{"formula": "V2N", "sg": "I41/amd", "xc": "MACE-MPA-0 (machine-learned potential)", "V/N [Å3/atom]": 10.7}
{"formula": "LuAlSi2", "sg": "P-3m1", "xc": "r2SCAN-L", "remark": "doubtful: it includes the strain energy of another functional's geometry", "E_form [eV atom⁻¹]": -0.35}
{"formula": "BiSc2Y2Se3", "sg": "Cmmm", "xc": "DFT (LDA)", "density of states within about 0.2 eV of the Fermi energy [states/eV per atom]": 0.512}
{"formula": "C4H10N4O2", "sg": "P-1", "case": "under 4 GPa pressure", "xc": "r2SCAN+rVV10", "hole effective mass mh* harmonically averaged over directions [m_e]": 5.436}